trigonal Ca2Au2PSb (space group No. 156), (11-20) slab, 6.7-Å-thick slab by HSE => calculated electronic band gap 1.6 eV
SrNbO3 (space group Pnma) by HSE => calculated electronic band gap 0.0 eV